First-principles data

With DFT-r2SCAN, we obtain for Cu2GaSi (P4/mmm) (in the unit cell of Ni2GaSi) (remark: doubtful) a mean Fermi velocity of 8.832 10⁵ m/s.
With DFT (LDA), we obtain for TiTaWRh (F-43m) a mean Fermi velocity of 3.909 10⁵ m/s.
Calculations on ScInAuAl (Pmmm) (in the unit cell of ScInGaAl) with TM (remark: doubtful) yield a mean Fermi velocity of 6.805 10⁵ m/s.
Calculations on W2RuNi (Pmm2) (+2% [001] uniaxial strain) with r2SCAN-L yield a mean Fermi velocity of 3.316 10⁵ m/s, an energy relative to the unstrained cell of 4.920 meV/atom and a uniaxial stress, positive in tension of 5.864 GPa.
Calculations on AlZn3 (R-3m) (+3% equibiaxial strain in (0001)) with MS2 (remark: doubtful) yield a mean Fermi velocity of 14.27 10⁵ m/s.
Calculations on NiAs-type titanium monoselenide (+1% equibiaxial strain in (11-20)) with HISS (remark: doubtful) yield a mean Fermi velocity of 3.421 10⁵ m/s.
With DFT-r2SCAN, we obtain for Sr2CaAu (P4mm) (remark: doubtful) a mean Fermi velocity of 3.730 10⁵ m/s.
Calculations on AgAuSn2 (P4/mmm) (on the lattice of AgInSn2) with r2SCAN+rVV10+SOC (remark: doubtful) yield a mean Fermi velocity of 8.117 10⁵ m/s.